DFT results

Calculations on anti-K2NiF4-type K4OBr2 with r²SCAN+rVV10 yield a density of 2.60 g/cm³, an energy above competing phases of 2 meV/atom and a cohesive energy of 3.01 eV/atom.
With r²SCAN+rVV10, we obtain for CdSb7As (space group Cm) (no spin) a density of 6.59 g/cm³, a cohesive energy of 2.66 eV/atom and a states at Fermi level of 0.064 per eV per atom.
Calculations on CsHfF5 (space group Cm) with r2SCAN yield a density of 5.77 g/cm³ and an energy above competing phases of 53 meV/atom.
With r²SCAN+rVV10, we obtain for antimony chloride oxide (space group C2/m) a density of 4.41 g/cm³, an energy above competing phases of 16 meV/atom and a cohesive energy of 3.64 eV/atom. As measured, SbOCl (P21/c) has a density of 4.31 g/cm³ (directly measured density).
With r2SCAN, we obtain for SrPd2Si2 (space group I4/mmm) a density of 6.40 g/cm³, an energy above competing phases of -13 meV/atom, a cohesive energy of 4.63 eV/atom and a states at Fermi level of 0.53 per eV per atom.
With r²SCAN+rVV10, we obtain for bismuth selenide chloride (space group Pnma) a density of 5.83 g/cm³ and a cohesive energy of 2.98 eV/atom.
With r2SCAN, we obtain for La3ThPt3 (space group R-3c) a density of 10.62 g/cm³, an energy above competing phases of 9 meV/atom, a cohesive energy of 6.09 eV/atom and a states at Fermi level of 0.92 per eV per atom.
With r2SCAN, we obtain for Zr6RuBiSe (space group P-6) a density of 8.15 g/cm³, an energy above competing phases of 30 meV/atom, a cohesive energy of 5.65 eV/atom and a states at Fermi level of 0.73 per eV per atom.
Calculations on TlZr3Se4 (space group P-6m2) with PBEsol yield a density of 7.21 g/cm³ and a states at Fermi level of 0.66 per eV per atom.
Calculations on LiAuAl (space group P63/mmc) with r2SCAN yield a density of 8.15 g/cm³, an energy above competing phases of -6 meV/atom, a cohesive energy of 3.41 eV/atom and a states at Fermi level of 0.27 per eV per atom.
Calculations on CaSn2Br6 (space group P-31m) with r²SCAN+rVV10 yield a density of 4.17 g/cm³, an energy above competing phases of 55 meV/atom and a cohesive energy of 3.27 eV/atom.
Calculations on sodium aluminum dioxide (space group Pbca) with r2SCAN yield a density of 2.84 g/cm³, an energy above competing phases of 15 meV/atom and a cohesive energy of 5.39 eV/atom. In experiments on NaAlO2 (β, Pna21), the density is 2.74 g/cm³.
Calculations on Li4Al3Ge3O12Cl (space group P-43n) with r2SCAN yield a density of 2.90 g/cm³, an energy above competing phases of 11 meV/atom and a cohesive energy of 5.25 eV/atom.
Calculations on Hf3Pb (space group I4/mmm) with r2SCAN yield a density of 13.80 g/cm³, an energy above competing phases of 16 meV/atom, a cohesive energy of 5.55 eV/atom and a states at Fermi level of 0.67 per eV per atom.
With r2SCAN, we obtain for MoOsB4 (space group P-6m2) a density of 9.90 g/cm³, a cohesive energy of 6.73 eV/atom and a states at Fermi level of 0.28 per eV per atom.
Calculations on lead bromide fluoride (space group P-6m2) with r2SCAN yield a density of 7.28 g/cm³, an energy above competing phases of 71 meV/atom and a cohesive energy of 3.46 eV/atom.
With optB86b-vdW, we obtain for silver tetrachloroaurate (space group C2/c) a density of 4.98 g/cm³ and an energy above competing phases of 13 meV/atom.
With r2SCAN, we obtain for TaMnFeRu (space group F-43m) a density of 11.58 g/cm³, a cohesive energy of 5.69 eV/atom and a states at Fermi level of 0.90 per eV per atom.
Calculations on CsKLiGaF6 (space group R-3m) with r2SCAN yield a density of 4.30 g/cm³ and a cohesive energy of 4.18 eV/atom.
With r²SCAN+rVV10, we obtain for Ca2HgN2 (space group I4/mmm) a density of 6.07 g/cm³, a cohesive energy of 3.68 eV/atom and a states at Fermi level of 0.065 per eV per atom.
With r2SCAN, we obtain for PdTe5 (space group P2/m) a density of 6.95 g/cm³, an energy above competing phases of 34 meV/atom, a cohesive energy of 2.71 eV/atom and a states at Fermi level of 0.38 per eV per atom.
Calculations on SrInSn (space group P63mc) with HSE06 yield a density of 5.48 g/cm³.
Calculations on NaAgTe (space group Pnma) with PBE yield a density of 5.54 g/cm³, an energy above competing phases of -39 meV/atom and a cohesive energy of 2.56 eV/atom.
With optB86b-vdW, we obtain for CuAuCl4 (space group C2/c) a density of 4.60 g/cm³ and an energy above competing phases of 25 meV/atom.